DFT results

Q: What does r2SCAN meta-GGA give for a water interstitial (H2O or 2 OH) in a-InGaZnO4 (low density, 4.75 g cm⁻³) (at a site beside a void where it rests at charge 0 as two hydroxyls, with O bonded to Ga at 1.84 Å, In at 2.45 Å, and O bonded to Zn at 1.92 Å, In at 2.25 Å) (remark: a learned potential made the glass; not checked against measurements, and a related check on crystals missed; one site in one model)?
A: The energy as two hydroxyls less that as the whole molecule is -0.37 eV.